Computed values

SrPd2As2 (P4/nmm), neutral Pd vacancy (4-fold site), 30-atom cell / DFT-PBE / electronic density of states near the Fermi level (within about 0.4 eV) 0.501 states/eV per atom
Ga3PAs2 (Imm2) / MACE-MPA-0 (machine-learned potential) / V/N 23 Å^3/atom
HfZrSi2O8 (I-4m2) / SevenNet-l3i5+D3(BJ) (machine-learned potential) / ΔE_f -3.2 eV per atom
W2MoS5Se (Cm) / PET-MAD-S 1.6+D3(BJ) (machine-learned potential) (remark: without LO-TO splitting) / highest optical phonon frequency at Γ 424 1/cm